tetragonal MoK2O3F (#107) was studied in r2SCAN, where its ΔEf equals -2.4 eV per atom.